First-principles data

crystal  space group  case  functional  electron affinity [eV]
AgBS2  C2/c  (010) surface plane, 2 S termination above Ag, from the bulk band edges  HSE  3.54
Mn4B2S6O25  P-3  (10-10) surface plane, O termination above O, from the bulk band edges  HSE  1.96